Calculated properties

amorphous SiO2 with 4.1 F per nm², O atom (bonded to H and P; donating an H bond to F) of intact adsorbed BuPO3H2, coverage 0.69 per nm² | r2SCAN ΔSCF on r2SCAN+rVV10 geometries (remark: not checked against measurements; one small patch, and a learned potential made the glass; the surface is metastable, as it has a lower form) | core-level O 1s binding-energy shift (relative to O bonded to H and P in gaseous BuPO3H2) 0.95 eV | initial-state part of the O 1s shift (relative to O bonded to H and P in gaseous BuPO3H2) 1.87 eV | final-state (screening) part of the O 1s shift (relative to O bonded to H and P in gaseous BuPO3H2) -0.92 eV
HfO2/SiO2 on Si(110), O atom (bonded to 3 Hf at 2.02 to 2.28 Å; 5.2 Å from the defect's centre; 3.2 Å into the amorphous HfO2 from the SiO2/HfO2 interface nearest the channel's lower face) at interstitial H (charge +1; 5.2 Å into the amorphous HfO2 from the SiO2/HfO2 interface nearest the channel's lower face) in a stack | r2SCAN ΔSCF on HSE06 geometries (remark: atoms' shifts narrowly missed their lab check; one small model of the interface; includes a wider rearrangement of the stack; a final state kept from drawing electrons into an empty level) | core-level O 1s binding-energy shift (relative to the same atom without the defect) 1.44 eV
a-Ta2O5 between two TiN(001) contacts (5.2 extra O/nm²), O atom (bonded to 1 Ti at 1.84 Å and 1 Ta at 1.92 Å with an angle of 153°; 3.5 Å from the defect's centre; 2.0 Å into the amorphous Ta2O5 from the electrode's outer plane) at interstitial H (2.4 Å into the amorphous Ta2O5 from the electrode's outer plane) in a stack | LAK ΔSCF on r2SCAN geometries (remark: atoms' shifts narrowly missed their lab check; one small model of the interface) | core-level O 1s binding-energy shift (relative to the same atom without the defect) 0.37 eV
amorphous In-Zn oxide (In:Zn = 1:1), O atom (neighbours Zn at 2.02 Å (which has 4 O), In at 2.12 Å (5 O), In at 2.16 Å (5 O), Zn at 2.26 Å (4 O); 1.61 Å from the defect) at an O vacancy (charge +2; the missing O was bonded to 2 In and 2 Zn; nearest metals Zn at 2.1 Å, Zn at 2.2 Å, In at 2.3 Å, In at 2.8 Å and In at 3.3 Å) | r2SCAN ΔSCF (remark: not checked against measurements; a learned potential made the glass; without the cell's charged background, about 0.2 eV higher per unit of positive charge) | core-level O 1s binding-energy shift (relative to its element's mean in the defect-free film) 0.97 eV
amorphous In-Ga-Zn oxide (In:Ga:Zn = 5:1:6), O atom (of a hydroxyl; neighbours In at 2.24 Å (which has 6 O), In at 2.28 Å (6 O), In at 2.34 Å (6 O); H at 0.996 Å; 1.0 Å from the defect) at interstitial H (charge +1; as a hydroxyl; nearest metals Zn at 2.4 Å, In at 2.5 Å, In at 2.6 Å, In at 2.7 Å and In at 3.0 Å) | LAK ΔSCF on r2SCAN geometries (remark: a learned potential made the glass; the structure isn't a minimum in HSE06; without the cell's charged background, about 0.2 eV higher per unit of positive charge) | core-level O 1s binding-energy shift (relative to its element's mean in the defect-free film) 1.38 eV
a-In–Ga–Zn–O with cation ratio In:Ga:Zn = 3:2:1, O atom (of a hydroxyl; neighbours In at 2.17 Å (which has 6 O), In at 2.19 Å (6 O), In at 2.34 Å (5 O); H at 0.992 Å; 0.99 Å from the defect) at interstitial H (charge -1; as a hydroxyl; nearest metals In at 2.5 Å, In at 2.6 Å, Ga at 2.6 Å, In at 2.6 Å and In at 2.8 Å) | LAK ΔSCF on r2SCAN geometries (remark: a learned potential made the glass; it may ionize in a larger cell; metals trap two of the electrons, and in HSE06 such forms are almost never as stable as charge +1; without the cell's charged background, about 0.2 eV higher per unit of positive charge) | core-level O 1s binding-energy shift (relative to its element's mean in the defect-free film) 1.10 eV
a-Ta2O5 with OH coverage of 4.7 nm⁻², O atom (in C2H3O2; bonded to C; accepting an H bond from O) of reacted acetic acid (split into C2H3O2 (on Ta) and H (on O)), coverage 0.79 per nm² | r2SCAN ΔSCF on r2SCAN+rVV10 geometries (remark: not checked against measurements; one small patch, and a learned potential made the glass; the surface is metastable, as it has a lower form; other products may be lower) | core-level O 1s binding-energy shift (relative to O bonded to C in gaseous AcOH) -1.90 eV | initial-state part of the O 1s shift (relative to O bonded to C in gaseous AcOH) -0.24 eV | final-state (screening) part of the O 1s shift (relative to O bonded to C in gaseous AcOH) -1.66 eV
baddeleyite-type HfO2, complex of a tantalum-for-hafnium substitution and a calcium-for-hafnium substitution, charge -1, atom: O with 1 Ta at 1.96 Å, 1 Hf at 2.01 Å and 1 Ca at 2.21 Å, 2.0 Å from the defect | r2SCAN ΔSCF (remark: such values missed their lab check) | core-level O 1s binding-energy shift (relative to the same site in the perfect crystal) -0.28 eV | core-level O 1s binding-energy shift (relative to the mean over O's sites in the perfect crystal) -0.52 eV | initial-state part of the O 1s shift (relative to the same site in the perfect crystal) -0.21 eV | final-state (screening) part of the O 1s shift (relative to the same site in the perfect crystal) -0.07 eV
orthorhombic Hf0.5Zr0.5O2 slab between the (111) surfaces of two TiN electrodes, O atom (bonded to 1 Zr at 2.02 Å and 3 Ti at 2.07 to 2.12 Å; 2.9 Å from the defect's centre; 1.1 Å outside the electrode's outer plane that the polarization points towards) at Cl on O's site (1.6 Å into the orthorhombic Hf0.5Zr0.5O2 from the electrode's outer plane that the polarization points towards) in a stack | LAK ΔSCF on r2SCAN geometries (remark: atoms' shifts narrowly missed their lab check; one small model of the interface; includes a wider rearrangement of the stack; atoms move off their sites; the stack's own moments are left out) | core-level O 1s binding-energy shift (relative to the same atom without the defect) 0.35 eV
a-Al2O3 on a-InGa3Zn2O8, O atom (bonded to 1 H at 1.00 Å, 1 Al at 1.74 Å and 1 In at 2.13 Å; bonded to the added H; 2.1 Å into the amorphous InGa3Zn2O8 from the interface) at N on O's site with added H (charge +6; 1.6 Å into the amorphous InGa3Zn2O8 from the interface) in a stack | PBEsol ΔSCF on HSE06 geometries (remark: atoms' shifts narrowly missed their lab check; one small model of the interface; includes a wider rearrangement of the stack; an unsure alignment) | core-level O 1s binding-energy shift (relative to the same atom without the defect) 2.27 eV | initial-state part of the O 1s shift (relative to the same atom without the defect) 1.65 eV | final-state (screening) part of the O 1s shift (relative to the same atom without the defect) 0.62 eV
a-In–Ga–Zn–O with cation ratio In:Ga:Zn = 3:1:2, O atom (of a hydroxyl; neighbours In at 2.08 Å (which has 6 O), In at 2.13 Å (6 O), Zn at 2.15 Å (5 O); H at 1.005 Å; 1.01 Å from the defect) at interstitial H (charge +1; as a hydroxyl; nearest metals In at 2.5 Å, Ga at 2.5 Å, In at 2.6 Å, In at 2.7 Å and Zn at 2.8 Å) | r2SCAN ΔSCF (remark: a learned potential made the glass; without the cell's charged background, about 0.2 eV higher per unit of positive charge) | core-level O 1s binding-energy shift (relative to its element's mean in the defect-free film) 1.18 eV
amorphous SiO2 capacitor with Ru(0001) electrodes and 1.1 excess O atoms per nm², O atom (bonded to 1 Nb at 1.98 Å and 3 Ru at 2.14 to 2.20 Å; bonded to the added Nb; 1.5 Å outside the electrode's outer plane) at Nb on Si's site (2.5 Å into the amorphous SiO2 from the electrode's outer plane) in a stack | LAK ΔSCF on r2SCAN geometries (remark: atoms' shifts narrowly missed their lab check; one small model of the interface) | core-level O 1s binding-energy shift (relative to the same atom without the defect) -0.08 eV
sapphire (Al2O3), complex of an yttrium-for-aluminum substitution and a lanthanum-for-aluminum substitution, charge 0, atom: O with 4 Al at 1.89 to 2.14 Å and 1 La at 2.84 Å, 2.8 Å from the defect | PBEsol ΔSCF on r2SCAN geometries (remark: such values missed their lab check) | core-level O 1s binding-energy shift (relative to the perfect crystal) 0.06 eV
amorphous Al2O3 on β-Ga2O3(-201), O atom (bonded to 3 Al at 1.73 to 1.87 Å; 2.4 Å from the defect's centre; 2.0 Å into the amorphous Al2O3 from the interface) at an O vacancy (charge +2; 1.0 Å into the amorphous Al2O3 from the interface) in a stack | HSE06 ΔSCF (remark: atoms' shifts narrowly missed their lab check; one small model of the interface; the glass has partly ordered; includes this model's interface dipole) | core-level O 1s binding-energy shift (relative to the mean line inside the β-Ga2O3 without the defect) 1.45 eV
model 2 of an amorphous SiO2 film on amorphous InGaZnO4, O atom (bonded to 2 Si at 1.61 to 1.65 Å with an angle of 142°; 2.7 Å from the defect's centre; 1.0 Å into the amorphous SiO2 from the interface) at an O vacancy with added N (charge 0; spin moment 1 μB; 1.8 Å into the amorphous SiO2 from the interface) in a stack | HSE06 ΔSCF (remark: atoms' shifts narrowly missed their lab check; one small model of the interface; the mean of any spin-split line; includes this model's interface dipole) | core-level O 1s binding-energy shift (relative to the mean line inside the amorphous InGaZnO4 without the defect) 1.34 eV
amorphous indium-zinc oxide (1:3 In:Zn), O atom (neighbours Zn at 1.88 Å (which has 4 O), Zn at 1.95 Å (4 O), Zn at 1.96 Å (4 O)), defect-free, quenched sample 5 | r2SCAN ΔSCF (remark: not checked against measurements; a learned potential made the glass) | core-level O 1s binding-energy shift (relative to its element's mean in the defect-free film) -0.24 eV
bare Ir(111) slab, O atom (in C2CoNO3; bonded to C; O-C 1.17 Å) of reacted Co(CO)3(NO) (split into C2CoNO3 (on Ir) and CO (on Ir)), coverage 0.98 per nm² | PBEsol ΔSCF on r2SCAN+rVV10 geometries (remark: not checked against measurements; other products may be lower) | core-level O 1s binding-energy shift (relative to O bonded to C in gaseous Co(CO)3(NO), after adding the adsorbate-free surface's work function) -3.40 eV
bare Si0.5Ge0.5(100) in the p(2×2) buckled-dimer reconstruction, O atom (bonded to 2 H, and to Si of the surface) of intact adsorbed H2O, coverage 0.82 per nm² | HSE06 ΔSCF on r2SCAN+rVV10 geometries (remark: not checked against measurements; one random arrangement of the alloy) | core-level O 1s binding-energy shift (relative to O bonded to 2 H in gaseous H2O) -0.05 eV
a-In–Ga–Zn–O with cation ratio In:Ga:Zn = 1:3:2, hydroxyl's O at an O vacancy holding two H (charge +2) | r2SCAN ΔSCF (remark: a learned potential made the glass; without the cell's charged background, about 0.2 eV higher per unit of positive charge; some sites include a lasting rearrangement of the glass) | core-level O 1s binding-energy shift (relative to its element's mean in the defect-free film, mean over 8 sites) 1.54 eV | core-level O 1s binding-energy shift (relative to its element's mean in the defect-free film, lowest of 8 sites) 0.75 eV | core-level O 1s binding-energy shift (relative to its element's mean in the defect-free film, highest of 8 sites) 2.32 eV
a-In–Ga–Zn–O with cation ratio In:Ga:Zn = 1:4:1, O atom (of a hydroxyl; neighbours Zn at 2.01 Å (which has 4 O), In at 2.27 Å (5 O), In at 2.62 Å (7 O); H at 0.970 Å; 0.97 Å from the defect) at interstitial H (charge +1; as a hydroxyl; nearest metals Zn at 2.4 Å, In at 2.7 Å, In at 2.8 Å, Zn at 2.9 Å and Ga at 3.2 Å) | r2SCAN ΔSCF (remark: a learned potential made the glass; without the cell's charged background, about 0.2 eV higher per unit of positive charge) | core-level O 1s binding-energy shift (relative to its element's mean in the defect-free film) 1.83 eV
amorphous gallium-zinc oxide (1:5 Ga:Zn), O atom (neighbours Ga at 1.88 Å (which has 4 O), Zn at 1.93 Å (4 O), Zn at 2.09 Å (4 O), Zn at 2.10 Å (4 O); 1.54 Å from the defect) at an O vacancy (charge +2; the missing O was bonded to 1 Ga and 3 Zn; nearest metals Zn at 1.8 Å, Zn at 2.1 Å, Zn at 2.3 Å, Ga at 2.5 Å and Zn at 3.2 Å) | LAK ΔSCF on r2SCAN geometries (remark: not checked against measurements; a learned potential made the glass; without the cell's charged background, about 0.2 eV higher per unit of positive charge) | core-level O 1s binding-energy shift (relative to its element's mean in the defect-free film) 0.64 eV
bare Cu(110) slab, O atom (in CO; bonded to C) of the adsorbed product of the step CoCp(CO)2 → Co(C5H5)(CO)* + CO*, coverage 0.93 per nm² | RPBE ΔSCF on r2SCAN+rVV10 geometries (remark: not checked against measurements; the product may have lower forms) | core-level O 1s binding-energy shift (relative to O bonded to C in gaseous CoCp(CO)2, after adding the adsorbate-free surface's work function) -1.78 eV
amorphous Ga-Zn oxide (Ga:Zn = 2:1), O atom (neighbours Ga at 1.81 Å (which has 4 O), Ga at 1.85 Å (4 O), Ga at 2.17 Å (4 O); 2.59 Å from the defect) at an O vacancy with one H 2.6 Å away (charge -1; as H on metal; the missing O was bonded to 3 Ga; the metals nearest to the vacant site are Ga at 1.4 Å, Ga at 1.6 Å, Ga at 2.2 Å, Ga at 3.4 Å and Zn at 3.4 Å) | r2SCAN ΔSCF (remark: not checked against measurements; a learned potential made the glass; metals trap two of the electrons; without the cell's charged background, about 0.2 eV higher per unit of positive charge) | core-level O 1s binding-energy shift (relative to its element's mean in the defect-free film) -0.20 eV
a-HfO2 on a-InGa3Zn2O8, O atom (bonded to 3 Hf at 2.05 to 2.12 Å; 5.5 Å into the amorphous HfO2 from the interface) in a stack | r2SCAN ΔSCF on HSE06 geometries (remark: atoms' shifts narrowly missed their lab check; one small model of the interface) | core-level O 1s binding-energy shift (relative to the mean line inside the amorphous HfO2) -0.10 eV
amorphous Al2O3 on the (001) surface of bixbyite In2O3, O atom (bonded to 1 Al at 1.80 Å and 2 In at 2.08 to 2.14 Å; 2.9 Å from the defect's centre; 0.1 Å into the amorphous Al2O3 from the interface) at an O vacancy with added Cl (charge +1; 2.5 Å into the bixbyite In2O3 from the interface) in a stack | r2SCAN ΔSCF on HSE06 geometries (remark: atoms' shifts narrowly missed their lab check; one small model of the interface; includes a wider rearrangement of the stack) | core-level O 1s binding-energy shift (relative to the same atom without the defect) -0.32 eV
SiO2 on (001) silicon under 1.5% in-plane biaxial compression, O atom (bonded to 2 Si at 1.60 to 1.64 Å with an angle of 142°; 2.7 Å from the defect's centre; 1.7 Å into the Si from the interface) at interstitial O (charge 0; 0.1 Å into the Si from the interface) in a stack | r2SCAN ΔSCF on HSE06 geometries (remark: atoms' shifts narrowly missed their lab check; one small model of the interface; includes this model's interface dipole) | core-level O 1s binding-energy shift (relative to the mean line inside the amorphous SiO2 without the defect) -1.33 eV
rhombohedral LaAlO3, complex of hydrogen in an interstitial position and an aluminum vacancy, charge -2, atom: O with 1 Al at 1.81 Å and 4 La at 2.39 to 2.77 Å, 2.0 Å from the defect | HSE06 ΔSCF on r2SCAN geometries (remark: such values missed their lab check) | core-level O 1s binding-energy shift (relative to the perfect crystal) -1.12 eV
amorphous gallium-zinc oxide (1:1 Ga:Zn), O atom (neighbours Ga at 1.80 Å (which has 4 O), Zn at 1.93 Å (4 O), Zn at 1.93 Å (4 O); 3.3 Å from the defect) at an O vacancy holding one H (charge -1; as H on metal; the missing O was bonded to 2 Ga and 1 Zn; nearest metals Ga at 1.9 Å, Zn at 2.1 Å, Ga at 2.6 Å, Zn at 3.0 Å and Zn at 3.1 Å) | HSE06 ΔSCF on r2SCAN geometries (remark: not checked against measurements; a learned potential made the glass; metals trap two of the electrons; without the cell's charged background, about 0.2 eV higher per unit of positive charge) | core-level O 1s binding-energy shift (relative to its element's mean in the defect-free film) -0.32 eV
Si4O5N2 on (001) silicon, O atom (bonded to 2 Si at 1.62 Å with an angle of 175°; 4.9 Å from the defect's centre; 0.5 Å into the amorphous Si4O5N2 from the interface) at an O vacancy (charge 0; 4.7 Å into the amorphous Si4O5N2 from the interface) in a stack | HSE06 ΔSCF (remark: atoms' shifts narrowly missed their lab check; one small model of the interface) | core-level O 1s binding-energy shift (relative to the mean line inside the amorphous Si4O5N2 without the defect) -0.68 eV
SiO2 on the polar faces of GaN, O atom (bonded to 1 Si at 1.61 Å and 1 Ga at 1.83 Å with an angle of 155°; 3.0 Å from the defect's centre; 1.0 Å into the amorphous SiO2 from the interface at the Ga face (0001) of GaN) at a Ga dangling bond (backed by three N) with added Cl (charge 0; 0.1 Å into the amorphous SiO2 from the interface at the Ga face (0001) of GaN) in a stack | PBEsol ΔSCF on HSE06 geometries (remark: atoms' shifts narrowly missed their lab check; one small model of the interface) | core-level O 1s binding-energy shift (relative to the same atom without the defect) -0.04 eV | initial-state part of the O 1s shift (relative to the same atom without the defect) 0.21 eV | final-state (screening) part of the O 1s shift (relative to the same atom without the defect) -0.25 eV
HfO2/SiO2 on Si0.75Ge0.25(001) strained to Si, O atom (bonded to 2 Si at 1.65 to 1.66 Å with an angle of 144°; 5.8 Å from the defect's centre; 0.1 Å into the Si0.75Ge0.25 from the Si0.75Ge0.25/SiO2 interface at the channel's upper face) at interstitial H (charge 0; spin moment 1 μB; 1.4 Å into the amorphous SiO2 from the Si0.75Ge0.25/SiO2 interface at the channel's upper face) in a stack | PBEsol ΔSCF on HSE06 geometries (remark: atoms' shifts narrowly missed their lab check; one small model of the interface; the alloy is an ordered stand-in; the mean of any spin-split line; includes this model's interface dipole) | core-level O 1s binding-energy shift (relative to the mean line inside the amorphous SiO2 on the channel's upper face without the defect) -1.03 eV
amorphous indium-gallium oxide (1:1 In:Ga), O atom (neighbours Ga at 1.90 Å (which has 4 O), Ga at 1.93 Å (4 O), Ga at 1.98 Å (5 O); 2.38 Å from the defect) at an O vacancy (charge 0; the missing O was bonded to 3 Ga; nearest metals Ga at 1.5 Å, Ga at 1.6 Å, Ga at 2.4 Å, In at 3.4 Å and Ga at 3.4 Å) | LAK ΔSCF on r2SCAN geometries (remark: not checked against measurements; a learned potential made the glass) | core-level O 1s binding-energy shift (relative to its element's mean in the defect-free film) 0.68 eV